First-principles data

[r²SCAN] Cr2FeGaN in P4/mmm: lattice constant a = 3.976 Å, lattice constant c = 3.748 Å, density = 6.825 g/cm³, mean distance to the nearest neighbour = 2.091 Å
[r²SCAN] PbGe2Si5 in Pmm2, uniaxial strain ∥ [001]: +1.2%: energy relative to the unstrained cell = 1.066 meV/atom, uniaxial stress, positive in tension = 1.226 GPa